{"compound": "initially bare (10-10) surface of GaN after replacing 2.0 N per nm² with 3 Cl each", "system": "reaction N(surface) + 3 HCl(g) → 3 Cl(surface) + NH3(g), 0.99 nm² cell", "method": "rev-vdW-DF2//r2SCAN+rVV10", "remark": "not checked against measurements", "mean ΔE_rxn from zero up to this coverage [eV]": -3.91, "avg. reaction energy, initial coverage 1.0 nm⁻², final coverage as stated [eV]": -3.67}
{"compound": "reaction IrO(Cp)* → Ir(Cp)* + O* on Ir(211)", "method": "RPBE//rev-vdW-DF2", "remark": "this method puts whole depositions too far uphill", "reaction energy for separately adsorbed reactants and products [eV]": -1.02}
{"compound": "TiN(001)/a-HfO2/TiN(001) MIM structure with 5.2 added oxygen atoms per nm²", "system": "O atom (bonded to 2 Hf at 1.95 to 1.96 Å with an angle of 141°; 4.5 Å into the amorphous HfO2 from the electrode's outer plane) in a stack", "method": "r2SCAN meta-GGA", "remark": "one small model of the interface; the stack has a lower, rebuilt form", "q_Bader(O) in the ground state [e]": -1.28, "electron gain on the core-hole atom in bands within about 1 eV of the Fermi level": 0.00}
{"compound": "clean (001) surface of C54-TiSi2", "system": "reaction Hf(NMe2)4 → Hf(NMe2)3* + NMe2* (Hf(NMe2)4 = tetrakis(dimethylamido)hafnium) at a full inhibitor layer of butylphosphonic acid (bound by BuPO3H2 → PC4H10O3* + H*; 3.8 per nm²), 1.57 nm² cell, gas at 10 Pa", "method": "transition-state theory on rev-vdW-DF2//r2SCAN+rVV10", "remark": "not checked against measurements; from a constrained structure, not a true saddle; other bonds change too; the slab has a lower form; the top may be a constrained point on the way into the layer; with estimated vibrations", "log10(net TOF / s⁻¹) at 150 °C, without competing reactions": -26.4, "log10(net TOF / s⁻¹) at 250 °C, without competing reactions": -22.8, "log10(net TOF / s⁻¹) at 350 °C, without competing reactions": -20.2}
{"compound": "bare tungsten(110) versus amorphous SiO2, OH coverage 4.1 nm⁻²", "system": "initial uptake of Hf(NO3)4 with no inhibitor, precursor at 10 Pa", "method": "transition-state theory on r2SCAN+rVV10 (no better than guessing on published processes)", "remark": "this method missed its lab check on sticking probabilities; first steps on ideal surfaces, not a film's selectivity; one patch of a glass that a learned potential made; the slab has a lower form; this approach missed its lab check on selectivity; uptake on W(110) may be too high", "log10(R_W(110)/R_SiO2) for uptake at 250 °C": 2.6, "log10(R_W(110)/R_SiO2) for uptake at 350 °C": 3.2}
{"compound": "interstitial H near the interface of nitrided SiO2 on 4H-SiC(11-20)", "system": "5.3 Å into the 4H-SiC from interface 2, bonded to 1 C + 1 Si at charge +1, bonded to 4 Si at charge -1", "method": "HSE06 hybrid DFT", "remark": "one site in one model; its depth differs with its charge; this method missed its lab check", "thermodynamic transition level ε(+1/-1) relative to the 4H-SiC valence band maximum [eV]": 1.82, "+1/-1 charge-transition level with respect to the 4H-SiC CBM, positive below it [eV]": 1.31, "Fermi level above the amorphous SiO2 VBM at which charge states +1 and -1 have equal formation energy [eV]": 4.42, "(+1/-1) charge transition level below the CBM of amorphous SiO2 [eV]": 3.05}
{"compound": "monoclinic HfO2", "space_group": "P21/c", "system": "Sn on Hf's site next to interstitial O, charge +2, atom: Sn with 7 O at 2.04 to 2.44 Å, part of the defect", "method": "r2SCAN meta-GGA", "Sn Bader charge q (ground state) [e]": 2.55}
{"compound": "gas-phase formation of TiHCl3 and Al(CH3)2Cl from TiCl4 and AlH(CH3)2 via ligand exchange", "method": "PBE0-D3(BJ)//ωB97X-D3(BJ)", "remark": "not checked against measurements", "enthalpy of reaction at 298 K [kJ mol⁻¹]": 2.2}
{"compound": "Y_Hf–V_O pair at the 180° domain wall lying in the (010) plane of the polar o-phase (Pca2₁) of Hf0.5Zr0.5O2", "system": "with the tetragonal pattern reversed and the polar layers in register, which is locally Pbca, cations ordered in planes that alternate along c, charge +1, defect at (0, 0, 0) and (0.25, -0.25, 0.25) of the non-polar parent's cell, 3-fold O site, one defect per 53 Å² of wall", "method": "LDA on r2SCAN+rVV10 geometries", "remark": "not checked against measurements; uncorrected for its images' field, which can attract the wall", "defect binding energy at the domain wall, where positive values favour binding [eV]": 0.031, "absolute difference in defect energy between the two domains [eV]": 0.000}
{"compound": "initially bare (100) surface of TiN after replacing 5.6 N per nm² with 2 O each", "system": "removal of one surface atom as TiO2(g), 0.71 nm² cell", "method": "r2SCAN+rVV10", "remark": "not checked against measurements; a rebuilt layer, which a real surface needn't reach; an upper bound", "removal energy of the most easily removed site found, with surface species providing any ligands [eV]": 8.04}
{"compound": "β-Ga2O3", "space_group": "C2/m", "system": "Na on Ga's site, octahedral Ga site, charge -2, no free-carrier scattering, 1e20 defects/cm³", "method": "PBEsol (partly with r2SCAN force constants) + T-matrix and Boltzmann transport", "remark": "the same calculation in r2SCAN missed its lab check on dopants that give free carriers; the defect's scattering is probably a little low; the longest shear waves are probably too slow", "mode-averaged phonon-defect scattering rate at 1 THz with only the interatomic force constants (IFCs) perturbed [ns⁻¹]": 0.39}
{"compound": "C2H5 adsorbed on N-terminated ε-TaN(10-11)", "method": "rev-vdW-DF2", "minimum adsorbate–surface C–Ta distance [Å]": 2.31, "minimum adsorbate–surface H–Ta distance [Å]": 2.05, "maximum C-H bond length within the adsorbate [Å]": 1.16, "r(C–C) within the adsorbate [Å]": 1.53}